{"compound": "rhombohedral TiZr₅C₃", "space_group": "R3", "method": "HSE06", "cell volume per atom [Å^3/atom]": 16.6}
{"compound": "rhombohedral LuGaAl₂S₆", "space_group": "R3m", "method": "PBEsol", "wavenumber of the lowest-lying optical phonon at the Brillouin zone centre (negative if imaginary) [cm-1]": 20.87}